gas-phase insertion reaction of SiF2 with RuF5 giving Ru(SiF3)F4 by collision theory for hard spheres 5 Å across (remark: not checked against measurements; no saddle was found, and the real rate may be far lower; may be far slower at low pressure) → common logarithm of an upper bound on the second-order rate coefficient in cm³ molecule⁻¹ s⁻¹ at 100 °C in the infinite-pressure limit -9.5, common logarithm of an upper bound on the second-order rate coefficient in cm³ molecule⁻¹ s⁻¹ at 200 °C in the infinite-pressure limit -9.5, common logarithm of an upper bound on the second-order rate coefficient in cm³ molecule⁻¹ s⁻¹ at 300 °C in the infinite-pressure limit -9.4, common logarithm of an upper bound on the second-order rate coefficient in cm³ molecule⁻¹ s⁻¹ at 400 °C in the infinite-pressure limit -9.4
formation of RhH2(GeH3)(CO)3 from RhH(CO)3 and GeH4 by gas-phase oxidative addition by collision-limit rate theory on PBE0-D3(BJ)//ωB97X-D3(BJ) (remark: the same calculation in ωB97M-V missed its lab check on rates; no saddle was found, and the real rate may be far lower; may be far slower at low pressure) → common logarithm of an upper bound on the second-order rate coefficient in cm³ molecule⁻¹ s⁻¹ at 100 °C in the infinite-pressure limit -9.5, common logarithm of an upper bound on the second-order rate coefficient in cm³ molecule⁻¹ s⁻¹ at 200 °C in the infinite-pressure limit -9.5, common logarithm of an upper bound on the second-order rate coefficient in cm³ molecule⁻¹ s⁻¹ at 300 °C in the infinite-pressure limit -9.5, common logarithm of an upper bound on the second-order rate coefficient in cm³ molecule⁻¹ s⁻¹ at 400 °C in the infinite-pressure limit -9.5
TiH2F2 + BH3 → TiH3F + BH2F (gas-phase ligand exchange) by collision-limit rate theory on PBE0-D3(BJ)//ωB97X-D3(BJ) (remark: not checked against measurements; no saddle was found, and the real rate may be far lower; the pair may be trapped as a complex) → common logarithm of an upper bound on the second-order rate coefficient in cm³ molecule⁻¹ s⁻¹ at 100 °C in the infinite-pressure limit -20.6, common logarithm of an upper bound on the second-order rate coefficient in cm³ molecule⁻¹ s⁻¹ at 200 °C in the infinite-pressure limit -18.1, common logarithm of an upper bound on the second-order rate coefficient in cm³ molecule⁻¹ s⁻¹ at 300 °C in the infinite-pressure limit -16.4, common logarithm of an upper bound on the second-order rate coefficient in cm³ molecule⁻¹ s⁻¹ at 400 °C in the infinite-pressure limit -15.3
gas-phase oxidative addition RhCp + SiHCl3 → RhH(SiCl3)Cp by collision theory for hard spheres 5 Å across (remark: not checked against measurements; no saddle was found, and the real rate may be far lower; needs a change of spin, so may be far slower; may be far slower at low pressure) → log10 of the upper-bound rate coefficient in cm³/(molecule·s) at the high-pressure limit (HPL) for the singlet route at 100 °C -9.6, log10 of the upper-bound rate coefficient in cm³/(molecule·s) at the high-pressure limit (HPL) for the singlet route at 200 °C -9.5, log10 of the upper-bound rate coefficient in cm³/(molecule·s) at the high-pressure limit (HPL) for the singlet route at 300 °C -9.5, log10 of the upper-bound rate coefficient in cm³/(molecule·s) at the high-pressure limit (HPL) for the singlet route at 400 °C -9.5
gas-phase abstraction Si(CH3)3(N(CH3)2) + F → Si(CH2)(CH3)2(N(CH3)2) + HF by collision theory for hard spheres 5 Å across (remark: not checked against measurements; no saddle was found, and the real rate may be far lower) → common logarithm of an upper bound on the second-order rate coefficient in cm³ molecule⁻¹ s⁻¹ at 100 °C in the infinite-pressure limit -9.3, common logarithm of an upper bound on the second-order rate coefficient in cm³ molecule⁻¹ s⁻¹ at 200 °C in the infinite-pressure limit -9.2, common logarithm of an upper bound on the second-order rate coefficient in cm³ molecule⁻¹ s⁻¹ at 300 °C in the infinite-pressure limit -9.2, common logarithm of an upper bound on the second-order rate coefficient in cm³ molecule⁻¹ s⁻¹ at 400 °C in the infinite-pressure limit -9.1
protonolysis reaction GaF3(g) + H2O2(g) → Ga(OOH)F2(g) + HF(g) by collision-limit rate theory on CCSD(T)//ωB97X-D3(BJ) (remark: the same calculation in ωB97M-V missed its lab check on rates; no saddle was found, and the real rate may be far lower) → common logarithm of an upper bound on the second-order rate coefficient in cm³ molecule⁻¹ s⁻¹ at 100 °C in the infinite-pressure limit -11.9, common logarithm of an upper bound on the second-order rate coefficient in cm³ molecule⁻¹ s⁻¹ at 200 °C in the infinite-pressure limit -11.3, common logarithm of an upper bound on the second-order rate coefficient in cm³ molecule⁻¹ s⁻¹ at 300 °C in the infinite-pressure limit -11.0, common logarithm of an upper bound on the second-order rate coefficient in cm³ molecule⁻¹ s⁻¹ at 400 °C in the infinite-pressure limit -10.7
the gas-phase abstraction Al(CH3)2Cl + GeH3 → Al(CH3)2 + GeH3Cl by collision-limit rate theory on CCSD(T)//ωB97X-D3(BJ) (remark: this method's rates of abstraction were about tenfold off measurements; no saddle was found, and the real rate may be far lower) → common logarithm of an upper bound on the second-order rate coefficient in cm³ molecule⁻¹ s⁻¹ at 100 °C in the infinite-pressure limit -24.7, common logarithm of an upper bound on the second-order rate coefficient in cm³ molecule⁻¹ s⁻¹ at 200 °C in the infinite-pressure limit -21.4, common logarithm of an upper bound on the second-order rate coefficient in cm³ molecule⁻¹ s⁻¹ at 300 °C in the infinite-pressure limit -19.3, common logarithm of an upper bound on the second-order rate coefficient in cm³ molecule⁻¹ s⁻¹ at 400 °C in the infinite-pressure limit -17.8
TiH3Cl + BH3 → TiH4 + BH2Cl (gas-phase ligand exchange) by collision-limit rate theory on PBE0-D3(BJ)//ωB97X-D3(BJ) (remark: not checked against measurements; no saddle was found, and the real rate may be far lower; the pair may be trapped as a complex) → common logarithm of an upper bound on the second-order rate coefficient in cm³ molecule⁻¹ s⁻¹ at 100 °C in the infinite-pressure limit -25.3, common logarithm of an upper bound on the second-order rate coefficient in cm³ molecule⁻¹ s⁻¹ at 200 °C in the infinite-pressure limit -21.9, common logarithm of an upper bound on the second-order rate coefficient in cm³ molecule⁻¹ s⁻¹ at 300 °C in the infinite-pressure limit -19.7, common logarithm of an upper bound on the second-order rate coefficient in cm³ molecule⁻¹ s⁻¹ at 400 °C in the infinite-pressure limit -18.1
Al(C2H5)2F + Zn(C2H5)2 → Al(C2H5)3 + Zn(C2H5)F (gas-phase ligand exchange) by collision-limit rate theory on PBE0-D3(BJ)//ωB97X-D3(BJ) (remark: not checked against measurements; no saddle was found, and the real rate may be far lower) → common logarithm of an upper bound on the second-order rate coefficient in cm³ molecule⁻¹ s⁻¹ at 100 °C in the infinite-pressure limit -22.0, common logarithm of an upper bound on the second-order rate coefficient in cm³ molecule⁻¹ s⁻¹ at 200 °C in the infinite-pressure limit -19.4, common logarithm of an upper bound on the second-order rate coefficient in cm³ molecule⁻¹ s⁻¹ at 300 °C in the infinite-pressure limit -17.8, common logarithm of an upper bound on the second-order rate coefficient in cm³ molecule⁻¹ s⁻¹ at 400 °C in the infinite-pressure limit -16.6
gas-phase insertion reaction of SiHCl with InF3 giving In(SiHClF)F2 by collision theory for hard spheres 5 Å across (remark: not checked against measurements; no saddle was found, and the real rate may be far lower; may be far slower at low pressure) → common logarithm of an upper bound on the second-order rate coefficient in cm³ molecule⁻¹ s⁻¹ at 100 °C in the infinite-pressure limit -9.5, common logarithm of an upper bound on the second-order rate coefficient in cm³ molecule⁻¹ s⁻¹ at 200 °C in the infinite-pressure limit -9.4, common logarithm of an upper bound on the second-order rate coefficient in cm³ molecule⁻¹ s⁻¹ at 300 °C in the infinite-pressure limit -9.4, common logarithm of an upper bound on the second-order rate coefficient in cm³ molecule⁻¹ s⁻¹ at 400 °C in the infinite-pressure limit -9.4
the gas-phase protolysis WH3(O)F + H2 → WH4(O) + HF by collision-limit rate theory on CCSD(T)//ωB97X-D3(BJ) (remark: the same calculation in ωB97M-V missed its lab check on rates; no saddle was found, and the real rate may be far lower) → common logarithm of an upper bound on the second-order rate coefficient in cm³ molecule⁻¹ s⁻¹ at 100 °C in the infinite-pressure limit -33.7, common logarithm of an upper bound on the second-order rate coefficient in cm³ molecule⁻¹ s⁻¹ at 200 °C in the infinite-pressure limit -28.2, common logarithm of an upper bound on the second-order rate coefficient in cm³ molecule⁻¹ s⁻¹ at 300 °C in the infinite-pressure limit -24.6, common logarithm of an upper bound on the second-order rate coefficient in cm³ molecule⁻¹ s⁻¹ at 400 °C in the infinite-pressure limit -22.1
the gas-phase protolysis NiCl2 + CH3CH(CH3)OH → Ni(CH3CH(CH3)O)Cl + HCl by collision-limit rate theory on CCSD(T)//ωB97X-D3(BJ) (remark: the same calculation in ωB97M-V missed its lab check on rates; no saddle was found, and the real rate may be far lower; a large T1 diagnostic) → common logarithm of an upper bound on the second-order rate coefficient in cm³ molecule⁻¹ s⁻¹ at 100 °C in the infinite-pressure limit -16.0, common logarithm of an upper bound on the second-order rate coefficient in cm³ molecule⁻¹ s⁻¹ at 200 °C in the infinite-pressure limit -14.6, common logarithm of an upper bound on the second-order rate coefficient in cm³ molecule⁻¹ s⁻¹ at 300 °C in the infinite-pressure limit -13.6, common logarithm of an upper bound on the second-order rate coefficient in cm³ molecule⁻¹ s⁻¹ at 400 °C in the infinite-pressure limit -13.0
gas-phase ligand exchange ScCp2Cl + Al(CH3)3 → Sc(CH3)CpCl + Al(CH3)2Cp by collision-limit rate theory on ωB97M-V//ωB97X-D3(BJ) (remark: not checked against measurements; no saddle was found, and the real rate may be far lower) → common logarithm of an upper bound on the second-order rate coefficient in cm³ molecule⁻¹ s⁻¹ at 100 °C in the infinite-pressure limit -28.6, common logarithm of an upper bound on the second-order rate coefficient in cm³ molecule⁻¹ s⁻¹ at 200 °C in the infinite-pressure limit -24.4, common logarithm of an upper bound on the second-order rate coefficient in cm³ molecule⁻¹ s⁻¹ at 300 °C in the infinite-pressure limit -21.6, common logarithm of an upper bound on the second-order rate coefficient in cm³ molecule⁻¹ s⁻¹ at 400 °C in the infinite-pressure limit -19.6